Simulation summary

Crystal  Space group  Theory  Longitudinal wave velocity of the polycrystalline aggregate [km/s]  Polycrystalline shear wave velocity [km/s]  Debye temperature from elastic wave velocities [K]
Ge2Sn2Si3C  Amm2  GGA-PBEsol  5.427  3.127  372.9